Calculated properties

Crystal; System; Functional; Remark; Result
dissociative electron attachment to gas-phase HfCl3(OSiH3) yielding HfCl2(OSiH3)⁻ + Cl; -; PBE0-D3(BJ)//ωB97X-D3(BJ); not checked against measurements; thermochemical threshold energy at 0 K 4.16 eV
substrate-free ZrO2 film 6 cation layers thick, cut parallel to the (010) plane of the monoclinic P21/c crystal; 1 O replaced by NH on each surface per 27 Å² cell; r²SCAN+rVV10; not checked against measurements; "mean bond length in cation layer 1 (counted from the surface, mean of both faces) 2.116 Å; mean bond length in cation layer 2 (counted from the surface, mean of both faces) 2.148 Å; mean bond length in cation layer 3 (counted from the surface, mean of both faces) 2.138 Å"
SiH4/a-SiO2 (dried surface, strained exposed Si, 1.4 free OH nm⁻²); coverage 0.69 per nm², reacted: split into SiH3 (on O) and H (on Si), 1 Si-H bond opened; ωB97M-V//r²SCAN+rVV10; "the same calculation in r2SCAN+rVV10 missed its lab check; one small patch, and a learned potential made the glass; the surface is metastable, as it has a lower form; other products may be lower"; reactive adsorption energy from the gas (negative if exothermic) -1.52 eV
CN overlayer on W(110); supercell area of 1.14 nm²; rev-vdW-DF2; -; "work function (6.1 per nm²) 5.17 eV; mean Bader charge per adsorbate (6.1 per nm²) -1.35 e; work function (7.0 per nm²) 5.23 eV; mean Bader charge per adsorbate (7.0 per nm²) -1.33 e"
β-Si3N4(0001) slab carrying 6.0 OH and 6.0 NH surface groups per nm²; (1,3-cyclohexadiene)(p-cymene)ruthenium adsorbed, surface cell area 1.50 nm²; HSE06-D3(BJ)//r²SCAN+rVV10; "not checked against measurements; the slab has a lower form"; molecular adsorption energy (negative if bound) -0.92 eV
gas-phase dissociative ionization e⁻ + AlMe2(OPh) → AlMe2 + OPh⁺ + 2 e⁻; -; B2GP-PLYP-D3(BJ)//ωB97X-D3(BJ); not checked against measurements; thermochemical threshold energy at 0 K 12.95 eV
the reaction Rh(cyclo[CCHCHCHCH])(CO)2* → Rh(CO)2* + cyclo[CCHCHCHCH]* on Si-terminated MnP-type RhSi(011) (axes b < a < c); -; harmonic transition-state theory on rev-vdW-DF2; this method missed its lab check on barriers; "log10 of the forward rate constant in s⁻¹ (200 °C) 6.8; log10 of the forward rate constant in s⁻¹ (300 °C) 7.9; log10 of the forward rate constant in s⁻¹ (400 °C) 8.7; log10 of the backward rate constant in s⁻¹ (300 °C, per site at unit coverages) 4.7"
HBr adsorbed on hydroxylated α-Al2O3(0001), with 15.3 bridging OH per nm²; coverage 0.73 per nm², reacted: split into Br (unbound) and H (on O), 1 Br-H bond opened; r²SCAN+rVV10; "not checked against measurements; other products may be lower"; reactive adsorption energy from the gas (negative if exothermic) -1.19 eV
amorphous In-Ga-Zn oxide (In:Ga:Zn = 1:4:1); O atom (neighbours Ga at 1.83 Å (which has 4 O), Ga at 1.83 Å (4 O), Zn at 1.90 Å (4 O)), defect-free, quenched sample 1; LAK ΔSCF on r²SCAN geometries; "not checked against measurements; a learned potential made the glass"; core-level O 1s binding-energy shift (relative to its element's mean in the defect-free film) 0.41 eV
gas-phase dissociation SnMe(vinyl) → Sn(vinyl) + CH3; -; r²SCAN-D4//ωB97X-D3(BJ); not checked against measurements; bond dissociation energy at 0 K 2.18 eV
the first transition state in the aqueous cleavage of the Ge-Si bond of GeH(OH)2-SiH3 (a cluster model of SiGe) by OH⁻; "3 further explicit waters, etchant at 1 mol/L, associative path; at this point: Ge-O forms and H transfer"; B3LYP-D4/C-PCM; -; "Ge-Si distance (bond to the leaving group) 2.392 Å; magnitude of the imaginary frequency 871 cm-1; Ge-O distance (forming bond) 2.949 Å; angle between the forming bond and the bond to the leaving group 71 degrees"
H* on Rh(111) with 7.9 pre-adsorbed H* per nm²; supercell area of 1.01 nm²; rev-vdW-DF2; -; shortest bond from adsorbate H to surface Rh 1.84 Å
bare W(110) versus amorphous SiO2 with 4.1 OH per nm²; "initial uptake of MoOCl4 after the inhibitor butanal (100 Pa; a layer with a one-molecule gap in each cell wherever it stays), precursor at 10 Pa"; transition-state theory on r²SCAN+rVV10 (no better than guessing on published processes); "this method missed its lab check on sticking probabilities; first steps on ideal surfaces, not a film's selectivity; one patch of a glass that a learned potential made; the slab has a lower form; this approach missed its lab check on selectivity; uptake on W(110) may be too high"; "log10 of the uptake rate on W(110) over that on SiO2 (250 °C) 1.2; log10 of the uptake rate on W(110) over that on SiO2 (400 °C) 1.8; log10 of the uptake rate on W(110) over that on SiO2 (550 °C) 2.3"
alpha-GaN; Mn_Ga defect, q = -1, 5 unpaired spins; r2SCAN meta-GGA; -; displacement of Mn from the lattice site 0.01 Å
the reaction CH2CHO* + O* → CH2CO* + OH* on Mo(110); -; r²SCAN+rVV10//rev-vdW-DF2; not checked against measurements; reaction energy (each species adsorbed separately) 0.85 eV
reaction TiCpCl3* + SiI3* → TiCpCl2* + SiClI3* on Si-terminated TiSi(210) (axes b < c < a); -; r²SCAN+rVV10//rev-vdW-DF2; "the same calculation in rev-vdW-DF2 missed its lab check; an adsorbate has partly split; a lower path, on which other bonds change too, may exist; a much lower path may exist; further bonds break past the saddle"; activation barrier from the separately adsorbed reactants 1.10 eV
amorphous InGaZnO4; In atom (bonded to 5 O at 2.10 to 2.21 Å), defect-free, quenched sample 5; r2SCAN meta-GGA; "such values missed their lab check, which had only other elements; a learned potential made the glass"; "quadrupole coupling C_Q of ¹¹⁵In 126 MHz; field-gradient asymmetry η 0.38"
bare Cu(111) surface; "HfCl4 adsorbed on a full inhibitor layer of pyrrole (bound by pyrrole → C4H4N* + ½ H2; 4.0 per nm²), less one molecule per cell,, surface cell area 1.48 nm²"; transition-state theory on r²SCAN+rVV10; "not checked against measurements; the inhibitors move aside, over an unknown barrier; with estimated vibrations"; "Arrhenius activation energy of molecular desorption (250 °C) 2.06 eV; log10 of the prefactor of molecular desorption in s⁻¹ (250 °C) 16.8; log10 of the rate constant of molecular desorption in s⁻¹ (150 °C) -7.8; log10 of the rate constant of molecular desorption in s⁻¹ (250 °C) -3.0; log10 of the rate constant of molecular desorption in s⁻¹ (350 °C) 0.1"
superlattice extrinsic stacking fault on (1 1 1) with displacement vector 1/3[-1 -1 2] on each of two planes in L12 Al3Lu; -; r2SCAN meta-GGA; -; "excess volume per area -0.13 Å; shortest Al-Al distance 2.73 Å; shortest Al-Lu distance 2.91 Å; shortest Lu-Lu distance 4.13 Å"
SiN(CH3)2 adsorbed on the (110) facet of Mo3Si with Si as the terminating layer; -; rev-vdW-DF2; -; "net Bader charge on the adsorbate -0.46 e; work function change on adsorption (one adsorbate per 1.35 nm²) -0.53 eV; highest harmonic wavenumber of the adsorbate 3020 cm-1"
amorphous In2O3; In atom (bonded to 6 O at 2.09 to 2.35 Å) (the higher in coupling of 2 such), defect-free, quenched sample 1; r²SCAN with semicore states; "such values missed their lab check, which had only other elements; a learned potential made the glass"; quadrupole coupling C_Q of ¹¹⁵In 255 MHz
wurtzite AlN with Be on 16.7% of the cation sites and Hf on 16.7% of the cation sites; stress-free, one quasi-random Al32Be8Hf8N48 cell, single domain; r²SCAN+rVV10; -; "clamped-ion piezoelectric constant e33 -0.48 C/m²; internal-strain part of the piezoelectric constant e33 2.92 C/m²; clamped-ion elastic constant C33 434 GPa"
Al on the Si site at the (110) twin boundary in MnP-type NiSi; areal solute density 1/0.68 nm⁻²; DFT (PBEsol); "not checked against measurements; the fracture surfaces are metastable"; Rice-Wang change in the work of separation per solute atom (negative if embrittling) (solute at its most stable site on either fracture surface) 0.25 eV
the reaction Ir(CH2CHCH2)(CO)3* → Ir(CO)3* + CH2CHCH2* on Ir(211); -; RPBE//rev-vdW-DF2; it probably has a faster way to split; "activation barrier from the adsorbed reactant 0.28 eV; energy of the transition state relative to the gas-phase reactant -1.44 eV"